First-principles data

Calculations on Sc2Al in I4/mmm with r²SCAN yield a free-carrier plasma frequency of 3.53 eV, a root mean square (RMS) electron velocity on the Fermi surface of 3.28 ×10⁵ m/s, a bulk resistivity × electron mean free path of 14.1 ×10⁻¹⁶ Ω m², a minimum plasma energy ħω_p of 3.20 eV, a maximum plasma energy ħω_p of 3.68 eV and a ρλ product along the best axis of 13.2 ×10⁻¹⁶ Ω m².

With r²SCAN, we obtain for PrNiGa in Pnma a free-carrier plasma frequency of 2.81 eV, a root mean square (RMS) electron velocity on the Fermi surface of 3.05 ×10⁵ m/s, a bulk resistivity × electron mean free path of 20.3 ×10⁻¹⁶ Ω m², a minimum plasma energy ħω_p of 2.71 eV, a maximum plasma energy ħω_p of 2.88 eV and a ρλ product along the best axis of 19.0 ×10⁻¹⁶ Ω m².